| Crystal | Case | Functional | Minimum interatomic separation between La and I [Å] | Interatomic distance d(La-O) [Å] |
|---|---|---|---|---|
| gaseous LaI2(OH)⁺ | doublet, rearranged, cation of: hydroxodiiodolanthanum | ωB97X-D3(BJ) | 2.976 | 2.073 |